formula, space group, method, remark, mixing energy relative to In3GaAl3N7 and Y3GaAl3N7 in the Cm structure [meV atom⁻¹]
Y2InGaAl3N7, Cm, optPBE-vdW, doubtful: it includes the strain energy of another functional's geometry, -0.141